Calculated properties

| Compound | Case | Theory | Mean lattice thermal conductivity κ_L at 300 K (BTE, machine learning potential) [W m-1 K-1] | BTE-calculated κ_latt in the direction of easiest heat flow at 300 K (ML interatomic potential) [W m-1 K-1] | Smallest principal value of the MLIP-based BTE lattice thermal conductivity tensor at 300 K [W m-1 K-1] | κ_L anisotropy (max/min) at 300 K from the phonon BTE with an ML potential | Mean lattice contribution to the thermal conductivity at 300 K with all elements monoisotopic (Boltzmann equation, machine-learnt potential) [W m-1 K-1] | Phonon ⟨Γ/ω⟩ at 300 K (MLIP, BTE) [%] |
|---|---|---|---|---|---|---|---|---|
| FeSi-type RuGe | temperature: 300, grain: 50 | Boltzmann equation in PET-MAD, on a structure that the potential relaxed and DFT didn't | 6.53 | 6.53 | 6.53 | 1.00 | 6.71 | 1.08 |